Calculated properties

When a (001)-oriented Y₄CoPd surface in C2/c (7.6 Å thick film) is calculated with r2SCAN meta-GGA, the work function is 2.91 eV.